Relaxed structures from a DFT study of interstitial O near the interface of amorphous Al2O3 on monolayer MoS2

They can include metastable forms and reference structures, such as a clean host or a free molecule. Learned potentials proposed many of the starting structures, and made any amorphous part.

A periodic cell (Al60H8Mo16O95S32, charge +1, net moment 1 μB), relaxed in r2SCAN+rVV10:
211
Lattice="12.6898 0 0 0 10.9897 0 0 0 19.6064" pbc="T T T"
S 3.821 1.543 1.517
S 6.994 1.543 1.52
S 10.166 1.54 1.529
S 2.232 4.278 1.533
S 5.408 4.285 1.513
S 8.581 4.285 1.512
S 11.761 4.284 1.508
S 0.653 7.042 1.485
S 3.836 7.033 1.497
S 6.993 7.037 1.514
S 10.154 7.048 1.504
S 2.244 9.785 1.518
S 5.411 9.787 1.518
S 8.577 9.788 1.518
S 11.719 9.782 1.538
S 0.625 1.546 1.604
Mo 11.753 6.129 3.045
Mo 2.245 0.626 3.084
Mo 5.407 0.627 3.078
Mo 8.575 0.625 3.08
Mo 11.737 0.614 3.102
Mo 0.646 3.394 3.109
Mo 3.826 3.372 3.081
Mo 6.995 3.376 3.077
Mo 10.172 3.384 3.076
Mo 2.245 6.123 3.052
Mo 5.409 6.115 3.07
Mo 8.58 6.117 3.065
Mo 0.637 8.866 3.061
Mo 3.833 8.858 3.067
Mo 6.997 8.871 3.074
Mo 10.154 8.868 3.086
S 3.826 1.539 4.634
S 6.991 1.546 4.64
S 10.162 1.554 4.635
S 2.247 4.315 4.635
S 5.41 4.288 4.636
S 8.583 4.293 4.636
S 11.746 4.33 4.62
S 0.654 7.031 4.587
S 3.826 7.03 4.623
S 6.997 7.035 4.625
S 10.164 7.032 4.618
S 2.235 9.759 4.602
S 5.408 9.782 4.632
S 8.572 9.785 4.644
S 11.75 9.767 4.646
S 0.646 1.542 4.654
H 2.029 10.776 6.562
H 8.137 7.158 6.778
H 8.702 1.529 6.932
O 12.177 7.076 7.037
H 3.181 2.358 7.297
O 2.219 2.706 7.345
O 11.362 3.435 7.264
O 2.25 0.049 7.467
O 11.256 6.223 7.625
O 9.232 1.515 7.734
O 8.374 7.048 7.714
O 10.581 9.11 7.693
O 12.252 0.669 7.812
O 4.687 2.128 7.768
O 0.815 8.996 7.919
Al 10.976 1.937 7.971
O 6.677 4.624 8.003
O 3.927 4.9 8.022
O 1.069 5.372 8.1
Al 1.219 1.419 8.2
Al 10.037 7.591 8.22
Al 12.013 9.895 8.248
Al 12.191 4.484 8.344
Al 0.961 7.209 8.304
O 2.771 7.65 8.321
Al 5.293 3.67 8.39
Al 2.331 4.17 8.367
O 4.501 9.97 8.43
Al 2.541 9.506 8.481
Al 7.084 6.14 8.642
O 5.617 7.23 8.585
Al 5.132 0.697 8.68
Al 4.004 6.491 8.765
O 6.789 1.144 9.137
O 0.422 2.922 9.162
Al 8.534 1.47 9.42
Al 5.487 8.812 9.382
O 2.14 1.189 9.696
O 10.589 1.973 9.733
O 11.496 4.728 9.939
O 10.059 7.203 9.891
O 0.143 7.324 9.903
O 11.99 9.982 10.036
O 2.687 3.874 10.062
O 9.252 0.022 10.173
O 5.27 3.5 10.19
O 2.116 9.733 10.244
O 7.552 6.25 10.342
O 6.832 9.402 10.276
O 4.748 0.688 10.456
O 3.714 6.223 10.505
Al 1.627 2.617 10.601
O 7.96 2.607 10.673
Al 11.682 3.061 10.742
Al 11.486 6.339 10.735
Al 10.993 0.279 10.782
Al 3.046 0.257 10.939
Al 6.148 1.984 10.866
O 4.584 8.641 10.886
Al 0.518 8.852 10.879
Al 4.006 4.528 11.117
Al 8.156 10.12 11.166
O 12.369 1.292 11.356
Al 8.899 7.167 11.354
Al 3.386 7.599 11.631
O 0.503 3.377 11.797
Al 6.798 5.663 11.817
Al 5.555 9.986 11.786
O 9.142 8.849 11.867
O 6.959 0.221 12.021
O 2.492 1.75 12.086
Al 8.759 3.155 12.11
O 10.499 3.465 12.095
O 10.179 6.189 12.072
O 1.705 7.937 12.069
O 12.52 5.765 12.241
O 5.272 5.043 12.326
O 12.014 8.475 12.305
O 3.854 10.458 12.402
O 10.51 10.865 12.512
O 5.777 2.341 12.632
O 2.841 4.435 12.608
O 7.641 4.358 12.714
Al 0.631 1.67 12.845
O 7.706 6.839 12.776
Al 0.96 4.517 13.091
Al 10.883 4.937 13.096
Al 0.411 7.22 13.122
Al 10.536 9.168 13.096
O 8.711 1.832 13.238
O 6.141 9.051 13.202
O 3.952 7.186 13.312
Al 6.981 1.289 13.646
Al 3.135 2.761 13.605
O 1.298 0.1 13.661
Al 10.235 1.113 13.709
Al 6.014 3.87 13.716
Al 3.044 10.868 13.848
Al 3.347 5.643 14.016
O 11.925 1.61 14.077
O 1.406 2.923 14.112
Al 8.05 5.768 14.144
O 1.523 5.943 14.128
Al 4.85 8.43 14.191
O 12.131 4.409 14.304
O 9.579 4.839 14.327
O 4.259 3.937 14.493
O 9.393 8.681 14.502
O 3.639 1.336 14.644
O 12.051 7.205 14.65
O 6.781 2.661 14.844
O 6.488 5.302 14.834
Al 7.428 9.18 14.791
O 11.638 9.793 14.828
O 6.874 10.939 14.825
O 3.57 9.535 14.899
Al 0.172 0.033 15.02
O 9.727 0.488 15.231
Al 12.532 2.89 15.384
O 5.961 8.288 15.526
Al 12.68 5.705 15.671
O 3.598 5.934 15.814
O 8.397 6.612 15.757
Al 10.048 7.197 15.794
Al 12.487 8.436 15.953
Al 9.963 9.863 16.044
Al 9.85 4.405 16.059
O 1.078 9.702 16.134
O 0.453 1.336 16.215
O 10.749 2.879 16.24
Al 4.355 4.39 16.269
Al 4.017 1.486 16.397
O 10.948 5.742 16.405
O 0.617 4.176 16.473
Al 2.809 9.575 16.488
O 8.188 9.673 16.457
Al 6.955 2.802 16.61
Al 7.026 5.558 16.628
O 0.912 7.07 16.613
Al 7.002 0.07 16.668
Al 9.794 1.459 16.697
O 3.289 3.059 16.811
O 8.274 4.178 16.8
O 10.862 8.427 16.762
O 5.667 1.364 16.893
O 5.841 4.139 17.076
Al 2.581 6.671 17.11
O 2.952 0.241 17.181
O 8.1 1.488 17.156
Al 5.504 8.13 17.219
O 3.571 8.203 17.321
O 10.529 0.057 17.487
Al 1.297 0.818 17.646
Al 1.905 3.867 17.615
O 6.255 6.703 17.71
O 5.885 9.843 17.708
H 11.288 10.909 18.082
O 2.569 5.335 18.195
H 5.347 10.297 18.366
O 1.439 2.394 18.523
O 0.34 10.838 18.699
H 0.5 9.916 18.899
H 1.018 2.369 19.402

A periodic cell (Al60H8Mo16O95S32, charge +1, net moment 1 μB), relaxed in r2SCAN+rVV10:
211
Lattice="12.6898 0 0 0 10.9897 0 0 0 19.6064" pbc="T T T"
S 4.014 1.227 1.492
S 7.211 1.229 1.497
S 5.611 3.981 1.481
S 8.8 3.983 1.529
S 4.007 6.71 1.499
S 7.204 6.722 1.499
S 10.366 6.738 1.547
S 2.423 9.456 1.516
S 5.609 9.466 1.486
S 8.79 9.489 1.51
S 10.39 1.246 1.562
S 2.394 3.968 1.613
S 0.827 6.716 1.557
S 11.94 9.484 1.574
S 0.838 1.289 1.678
S 11.989 3.972 1.716
Mo 5.612 0.312 3.045
Mo 5.608 5.807 3.05
Mo 7.194 8.566 3.047
Mo 2.47 0.283 3.086
Mo 8.778 0.319 3.086
Mo 11.946 0.307 3.149
Mo 4.063 3.059 3.068
Mo 7.183 3.065 3.053
Mo 2.449 5.825 3.108
Mo 8.768 5.818 3.085
Mo 4.037 8.543 3.052
Mo 0.845 8.55 3.103
Mo 10.342 8.578 3.102
Mo 10.313 3.048 3.159
Mo 11.93 5.877 3.165
Mo 0.892 3.074 3.298
S 4.057 1.217 4.625
S 7.174 1.234 4.619
S 5.627 3.985 4.62
S 4.058 6.739 4.634
S 7.17 6.744 4.611
S 2.472 9.431 4.622
S 5.614 9.476 4.607
S 8.743 9.486 4.643
S 0.918 1.111 4.673
S 10.344 1.208 4.692
S 2.611 4.023 4.661
S 8.681 3.991 4.662
S 0.872 6.742 4.69
S 10.289 6.799 4.676
S 11.943 9.452 4.679
S 11.554 4.197 4.862
O 0.175 3.505 5.286
H 1.779 10.674 6.58
H 8.22 7.081 6.782
H 9.053 2.445 7.219
H 3.187 2.439 7.309
O 2.202 2.738 7.316
O 11.197 3.733 7.34
O 2.201 0.006 7.384
O 10.447 9.294 7.617
O 11.551 6.748 7.694
O 8.421 7.023 7.728
O 12.257 0.781 7.787
O 4.639 2.16 7.751
O 0.657 9.04 7.839
O 9.409 1.871 7.906
O 6.549 4.685 8.01
O 0.968 5.478 8.046
Al 1.276 1.419 8.147
O 3.748 4.905 8.093
Al 11.263 2.23 8.243
Al 11.901 5.076 8.157
Al 10.122 7.714 8.198
Al 11.895 10.019 8.196
Al 0.688 7.292 8.292
O 2.631 7.699 8.286
Al 5.15 3.732 8.399
Al 2.083 4.162 8.437
O 4.449 10.013 8.429
Al 2.446 9.503 8.457
Al 7.022 6.203 8.625
O 5.51 7.257 8.586
Al 5.067 0.735 8.686
Al 3.849 6.534 8.758
O 6.73 1.21 9.12
O 0.368 2.885 9.061
Al 8.439 1.566 9.391
Al 5.429 8.85 9.381
O 2.236 1.227 9.622
O 11.44 5.011 9.874
O 9.988 7.407 9.907
O 10.818 2.102 9.998
O 0.143 7.46 9.993
O 11.912 10.046 9.981
O 2.462 3.869 10.137
O 9.267 0.207 10.158
O 5.119 3.511 10.188
O 6.793 9.482 10.245
O 2.072 9.779 10.219
O 7.488 6.334 10.329
O 4.742 0.683 10.489
O 3.566 6.285 10.51
Al 1.422 2.481 10.602
O 7.899 2.726 10.643
Al 11.129 0.429 10.813
Al 11.562 3.508 10.772
Al 11.414 6.611 10.779
Al 3.009 0.294 10.941
Al 6.08 2.055 10.866
O 4.556 8.683 10.903
Al 0.482 9.002 10.893
Al 3.841 4.567 11.094
Al 8.13 10.266 11.083
Al 8.803 7.32 11.333
O 0.105 1.023 11.365
Al 3.311 7.679 11.637
O 0.332 3.377 11.808
Al 6.699 5.768 11.797
Al 5.517 10.08 11.76
O 9.051 9.005 11.87
O 6.934 0.325 11.994
O 2.483 1.809 12.122
Al 8.677 3.28 12.092
O 10.378 3.735 12.085
O 10.115 6.421 12.119
O 1.654 8.081 12.137
O 12.44 5.85 12.248
O 5.179 5.1 12.275
O 11.935 8.552 12.288
O 3.794 10.492 12.417
O 10.544 10.988 12.495
O 5.744 2.425 12.629
O 2.733 4.519 12.627
O 7.563 4.478 12.713
O 7.598 6.96 12.753
Al 0.647 1.665 12.906
Al 10.455 9.267 13.05
Al 0.867 4.569 13.079
Al 10.801 5.146 13.133
Al 0.355 7.315 13.128
O 8.689 1.95 13.217
O 6.08 9.168 13.21
O 3.89 7.256 13.326
Al 6.947 1.393 13.631
Al 3.079 2.845 13.598
Al 10.193 1.199 13.707
Al 5.948 3.969 13.693
O 1.295 0.168 13.802
Al 3.033 10.959 13.873
Al 3.25 5.728 14.024
O 11.879 1.693 14.07
O 1.343 2.997 14.117
Al 7.952 5.907 14.134
O 1.429 6.016 14.139
Al 4.782 8.523 14.18
O 12.045 4.498 14.306
O 9.497 5.012 14.344
O 4.197 4.029 14.481
O 9.339 8.788 14.486
O 3.617 1.438 14.655
O 11.975 7.291 14.651
O 6.82 0.062 14.813
O 6.741 2.771 14.832
O 6.401 5.41 14.829
Al 7.353 9.284 14.767
O 3.517 9.62 14.936
O 11.589 9.881 14.868
Al 0.119 0.109 15.092
O 9.663 0.573 15.218
Al 12.461 2.979 15.376
O 5.894 8.379 15.519
Al 12.62 5.789 15.663
O 3.496 5.997 15.838
O 8.302 6.745 15.758
Al 9.975 7.281 15.782
Al 12.409 8.515 15.971
Al 9.897 9.942 16.024
Al 9.78 4.507 16.054
O 10.669 2.973 16.216
Al 4.301 4.47 16.246
O 0.993 9.789 16.243
O 0.364 1.437 16.258
Al 3.954 1.583 16.409
O 10.881 5.834 16.415
O 8.119 9.774 16.444
O 0.548 4.258 16.471
Al 2.741 9.663 16.515
Al 6.897 2.909 16.598
Al 6.954 5.671 16.624
O 0.838 7.154 16.617
Al 6.94 0.173 16.652
Al 9.726 1.55 16.677
O 3.226 3.159 16.829
O 8.207 4.292 16.801
O 10.777 8.507 16.771
O 5.609 1.47 16.895
O 8.039 1.593 17.146
O 5.778 4.239 17.073
Al 2.501 6.75 17.138
O 2.887 0.341 17.198
Al 5.434 8.23 17.21
O 3.5 8.284 17.343
O 10.462 0.155 17.477
Al 1.83 3.959 17.622
Al 1.223 0.899 17.674
O 6.182 6.805 17.722
O 5.811 9.95 17.692
H 11.185 0.032 18.111
O 2.442 5.431 18.252
H 5.237 10.428 18.301
O 1.36 2.485 18.551
H 0.348 9.963 18.744
O 0.318 10.921 18.785
H 0.973 2.49 19.437

A periodic cell (Al60H8Mo16O95S32, charge +2), relaxed in r2SCAN+rVV10:
211
Lattice="12.6898 0 0 0 10.9897 0 0 0 19.6064" pbc="T T T"
S 6.736 1.544 1.498
S 3.562 1.564 1.476
S 9.89 1.595 1.544
S 1.945 4.317 1.512
S 5.135 4.303 1.477
S 11.472 4.346 1.542
S 0.386 7.083 1.49
S 3.568 7.065 1.459
S 1.997 9.816 1.497
S 5.18 9.788 1.508
S 8.334 9.798 1.546
S 11.481 9.84 1.529
S 0.361 1.608 1.569
S 8.3 4.348 1.576
S 6.765 7.034 1.563
S 9.866 7.062 1.732
Mo 5.136 0.644 3.046
Mo 1.983 0.667 3.044
Mo 3.548 3.396 3.039
Mo 5.109 6.133 3.041
Mo 1.995 6.163 3.024
Mo 0.402 8.917 3.045
Mo 3.579 8.882 3.038
Mo 8.305 0.646 3.085
Mo 11.5 0.679 3.086
Mo 0.374 3.436 3.108
Mo 6.694 3.362 3.059
Mo 9.881 3.421 3.117
Mo 11.572 6.163 3.126
Mo 6.736 8.874 3.102
Mo 9.942 8.982 3.145
Mo 8.239 6.105 3.224
S 6.694 1.542 4.623
S 0.415 1.59 4.633
S 3.563 1.569 4.592
S 9.898 1.571 4.638
S 1.998 4.347 4.611
S 5.109 4.298 4.607
S 11.483 4.346 4.642
S 6.577 7.05 4.649
S 0.511 7.094 4.624
S 3.553 7.061 4.601
S 1.998 9.808 4.563
S 5.128 9.814 4.616
S 8.219 4.195 4.66
S 8.309 9.818 4.667
S 11.574 9.898 4.655
S 10.401 7.37 4.876
O 9.073 6.579 5.143
H 1.933 10.593 6.582
H 8.523 6.733 6.795
H 9.187 2.311 7.208
H 3.291 2.362 7.281
O 2.31 2.661 7.298
O 11.402 3.586 7.308
O 2.335 10.913 7.401
O 4.759 2.065 7.748
O 11.664 6.637 7.691
O 10.58 9.191 7.671
O 12.398 0.675 7.799
O 8.574 6.884 7.76
O 0.793 8.937 7.833
O 9.543 1.763 7.914
O 6.679 4.59 8.017
O 1.1 5.386 8.037
O 3.88 4.815 8.093
Al 12.031 4.957 8.127
Al 1.41 1.333 8.163
Al 11.392 2.121 8.239
Al 10.246 7.59 8.235
Al 12.052 9.923 8.21
Al 0.826 7.191 8.301
O 2.766 7.606 8.304
Al 5.279 3.636 8.397
Al 2.218 4.078 8.437
O 4.578 9.916 8.44
Al 2.59 9.412 8.467
Al 7.161 6.105 8.641
O 5.649 7.161 8.598
Al 5.196 0.642 8.688
Al 3.99 6.44 8.767
O 6.862 1.112 9.115
O 0.518 2.781 9.095
Al 8.57 1.462 9.396
Al 5.566 8.753 9.389
O 2.382 1.131 9.632
O 11.58 4.905 9.858
O 10.135 7.317 9.942
O 10.949 1.995 9.995
O 0.273 7.363 9.995
O 12.059 9.958 9.999
O 2.613 3.778 10.136
O 9.398 0.099 10.165
O 5.254 3.411 10.189
O 2.198 9.692 10.228
O 7.626 6.242 10.348
O 6.927 9.384 10.26
O 4.883 0.59 10.493
O 3.712 6.183 10.519
Al 1.582 2.395 10.609
O 8.033 2.618 10.652
Al 11.232 0.331 10.82
Al 11.711 3.401 10.756
Al 11.556 6.492 10.786
Al 6.218 1.955 10.872
O 4.686 8.589 10.909
Al 0.626 8.888 10.914
Al 3.158 0.197 10.952
Al 3.991 4.471 11.104
Al 8.267 10.159 11.102
O 0.219 0.93 11.368
Al 8.947 7.217 11.358
Al 3.458 7.571 11.648
O 0.476 3.264 11.81
Al 6.842 5.67 11.813
Al 5.658 9.978 11.767
O 9.191 8.903 11.892
O 7.073 0.22 12.008
O 2.617 1.703 12.123
Al 8.822 3.176 12.096
O 10.526 3.625 12.077
O 10.259 6.309 12.135
O 1.799 7.97 12.14
O 12.588 5.738 12.247
O 5.324 4.996 12.285
O 12.083 8.452 12.302
O 3.941 10.396 12.425
O 10.679 10.885 12.505
O 5.883 2.321 12.636
O 2.878 4.408 12.63
O 7.708 4.375 12.722
O 7.742 6.857 12.778
Al 0.794 1.559 12.917
Al 1.012 4.46 13.088
Al 10.944 5.027 13.139
Al 0.499 7.204 13.136
Al 10.604 9.166 13.071
O 8.831 1.848 13.224
O 6.223 9.059 13.217
O 4.036 7.149 13.333
Al 7.092 1.284 13.637
Al 3.226 2.737 13.605
Al 10.333 1.097 13.718
Al 6.093 3.86 13.701
O 1.436 0.056 13.799
Al 3.175 10.847 13.883
Al 3.397 5.619 14.029
O 12.024 1.585 14.074
O 1.489 2.888 14.121
Al 8.1 5.79 14.149
O 1.575 5.907 14.143
Al 4.929 8.41 14.195
O 12.192 4.389 14.311
O 9.642 4.889 14.353
O 4.343 3.922 14.486
O 9.482 8.681 14.503
O 3.758 1.328 14.661
O 12.122 7.184 14.659
O 6.881 2.657 14.842
O 6.548 5.297 14.844
Al 7.512 9.165 14.779
O 6.976 10.933 14.82
O 3.663 9.51 14.944
O 11.731 9.774 14.871
Al 0.261 0.003 15.093
O 9.806 0.467 15.228
Al 12.605 2.873 15.383
O 6.046 8.268 15.53
Al 0.077 5.684 15.67
O 3.652 5.895 15.84
O 8.451 6.632 15.77
Al 10.122 7.175 15.798
Al 12.558 8.408 15.977
Al 10.049 9.839 16.04
Al 9.929 4.397 16.065
O 10.819 2.864 16.228
O 0.51 1.331 16.257
Al 4.456 4.366 16.25
O 1.136 9.689 16.253
Al 4.101 1.476 16.412
O 11.029 5.727 16.423
O 0.696 4.154 16.477
Al 2.885 9.557 16.522
O 8.267 9.668 16.459
Al 7.044 2.799 16.61
Al 7.106 5.558 16.637
O 0.99 7.05 16.62
Al 7.084 0.063 16.667
Al 9.869 1.445 16.688
O 3.381 3.054 16.831
O 8.357 4.179 16.812
O 10.929 8.402 16.782
O 5.753 1.355 16.901
O 5.928 4.131 17.089
Al 2.653 6.649 17.136
O 3.034 0.234 17.208
O 8.182 1.482 17.16
Al 5.582 8.125 17.22
O 3.651 8.181 17.352
O 10.6 0.05 17.495
Al 1.988 3.857 17.615
Al 1.373 0.8 17.671
O 6.337 6.702 17.733
O 5.968 9.837 17.717
H 11.357 10.934 18.095
O 2.604 5.329 18.248
H 5.376 10.318 18.306
O 1.533 2.383 18.555
H 0.453 9.894 18.733
O 0.415 10.852 18.774
H 0.943 2.419 19.324

A periodic cell (Al60H8Mo16O95S32, charge +2), relaxed in r2SCAN+rVV10:
211
Lattice="12.6898 0 0 0 10.9897 0 0 0 19.6064" pbc="T T T"
S 4.083 1.039 1.531
S 5.694 3.786 1.529
S 4.083 6.521 1.534
S 7.288 6.521 1.544
S 5.686 9.276 1.52
S 7.288 1.037 1.551
S 10.458 1.062 1.627
S 8.886 3.778 1.611
S 0.877 6.511 1.625
S 10.452 6.526 1.63
S 2.484 9.261 1.555
S 8.869 9.294 1.563
S 12.011 9.284 1.614
S 0.9 1.116 1.723
S 2.451 3.781 1.675
S 12.031 3.79 1.772
Mo 2.537 0.088 3.118
Mo 5.682 0.12 3.087
Mo 8.849 0.122 3.146
Mo 4.14 2.873 3.107
Mo 7.255 2.866 3.115
Mo 5.682 5.616 3.092
Mo 4.111 8.356 3.087
Mo 7.265 8.37 3.088
Mo 12.013 0.101 3.191
Mo 2.529 5.647 3.15
Mo 8.84 5.62 3.154
Mo 0.915 8.357 3.156
Mo 10.417 8.38 3.16
Mo 10.398 2.838 3.258
Mo 12.014 5.666 3.273
Mo 0.918 2.909 3.373
S 5.684 9.284 4.646
S 0.982 0.898 4.695
S 4.123 1.027 4.666
S 7.235 1.032 4.676
S 5.696 3.798 4.67
S 8.75 3.793 4.729
S 2.705 3.856 4.691
S 4.138 6.561 4.675
S 7.23 6.554 4.659
S 10.355 6.6 4.743
S 2.551 9.246 4.666
S 8.806 9.284 4.693
S 12.013 9.254 4.732
S 10.415 0.977 4.764
S 0.971 6.566 4.758
S 11.751 3.908 4.899
O 0.338 3.26 5.432
H 1.701 10.662 6.625
H 8.203 7.151 6.776
H 9.032 2.534 7.189
O 11.249 3.818 7.175
H 3.239 2.478 7.331
O 2.241 2.776 7.311
O 2.204 0.041 7.36
O 10.448 9.358 7.581
O 12.258 0.841 7.741
O 4.651 2.212 7.726
O 11.547 6.816 7.663
O 8.415 7.087 7.719
O 0.656 9.103 7.816
O 9.425 2.006 7.893
O 6.551 4.743 7.985
O 0.973 5.539 8.01
Al 1.286 1.468 8.113
O 3.747 4.961 8.072
Al 11.912 5.15 8.115
Al 11.295 2.312 8.207
Al 10.117 7.782 8.183
Al 11.894 10.081 8.179
Al 0.697 7.359 8.279
O 2.628 7.756 8.271
Al 5.153 3.789 8.387
Al 2.085 4.214 8.411
O 4.447 10.066 8.419
Al 2.465 9.561 8.46
Al 7.016 6.259 8.617
O 5.504 7.311 8.573
Al 5.08 0.787 8.672
Al 3.845 6.587 8.748
O 0.346 2.957 8.972
O 6.738 1.269 9.094
Al 8.442 1.648 9.376
Al 5.425 8.901 9.378
O 2.204 1.286 9.605
O 11.404 5.059 9.815
O 9.974 7.477 9.887
O 10.818 2.177 9.957
O 0.127 7.517 9.968
O 11.904 10.111 9.958
O 9.26 0.28 10.137
O 2.434 3.922 10.113
O 5.103 3.569 10.17
O 6.786 9.541 10.236
O 2.064 9.841 10.209
O 7.473 6.391 10.32
O 4.728 0.755 10.462
O 3.547 6.338 10.493
Al 1.384 2.54 10.578
O 7.882 2.791 10.633
Al 11.111 0.492 10.791
Al 11.511 3.584 10.771
Al 11.391 6.671 10.755
Al 2.998 0.366 10.928
Al 6.064 2.113 10.859
O 4.545 8.734 10.896
Al 0.47 9.058 10.879
Al 3.817 4.62 11.08
Al 8.122 10.336 11.07
O 0.083 1.096 11.336
Al 8.781 7.389 11.322
Al 3.297 7.729 11.627
O 0.299 3.447 11.769
Al 6.674 5.832 11.788
Al 5.506 10.13 11.759
O 9.039 9.072 11.857
O 6.915 0.385 11.981
O 2.455 1.869 12.101
Al 8.64 3.344 12.093
O 10.339 3.803 12.075
O 10.091 6.478 12.089
O 1.636 8.133 12.116
O 12.413 5.907 12.217
O 5.153 5.157 12.259
O 11.918 8.612 12.265
O 3.784 10.564 12.401
O 10.526 0.063 12.473
O 5.72 2.484 12.617
O 2.707 4.572 12.608
O 7.531 4.542 12.712
O 7.575 7.024 12.742
Al 0.624 1.718 12.888
Al 10.445 9.333 13.047
Al 0.838 4.626 13.055
Al 10.77 5.218 13.123
Al 0.333 7.369 13.106
O 8.661 2.01 13.211
O 6.056 9.22 13.21
O 3.865 7.308 13.319
Al 6.918 1.452 13.626
Al 3.049 2.901 13.582
Al 10.165 1.255 13.691
Al 5.918 4.03 13.683
O 1.268 0.222 13.781
Al 3.008 0.023 13.858
Al 3.218 5.781 14.015
O 11.853 1.748 14.051
O 1.31 3.053 14.091
Al 7.914 5.975 14.13
O 1.399 6.07 14.117
Al 4.755 8.575 14.178
O 12.015 4.556 14.284
O 9.467 5.09 14.334
O 4.164 4.084 14.47
O 9.31 8.845 14.477
O 3.581 1.495 14.645
O 11.946 7.343 14.626
O 6.79 0.12 14.805
O 6.707 2.831 14.824
O 6.364 5.473 14.824
Al 7.322 9.34 14.761
O 11.564 9.932 14.83
O 3.483 9.673 14.924
Al 0.087 0.166 15.07
O 9.637 0.625 15.201
Al 12.427 3.035 15.356
O 5.862 8.435 15.519
Al 12.587 5.846 15.644
O 3.454 6.041 15.837
O 8.264 6.809 15.756
Al 9.938 7.34 15.772
Al 12.378 8.57 15.944
Al 9.747 4.569 16.041
Al 9.86 9.997 16.012
O 0.327 1.49 16.245
O 10.635 3.032 16.195
Al 4.27 4.519 16.235
O 0.953 9.852 16.237
Al 3.919 1.636 16.398
O 10.851 5.895 16.403
O 8.086 9.831 16.438
O 0.514 4.312 16.454
Al 2.703 9.716 16.502
Al 6.907 0.23 16.644
Al 6.866 2.969 16.588
Al 6.919 5.733 16.62
O 0.807 7.211 16.597
Al 9.691 1.609 16.656
O 3.192 3.211 16.831
O 8.175 4.353 16.792
O 10.752 8.569 16.752
O 5.573 1.525 16.888
O 8.007 1.651 17.135
O 5.745 4.297 17.069
Al 2.463 6.802 17.133
O 2.85 0.395 17.193
Al 5.402 8.288 17.209
O 3.463 8.338 17.337
O 10.426 0.216 17.465
Al 1.792 4.012 17.607
Al 1.183 0.946 17.663
O 6.149 6.865 17.728
O 5.78 10.009 17.699
H 11.146 0.094 18.1
O 2.383 5.487 18.259
H 5.17 10.505 18.256
O 1.311 2.539 18.561
H 0.27 10.014 18.685
O 0.287 10.968 18.793
H 0.727 2.609 19.325
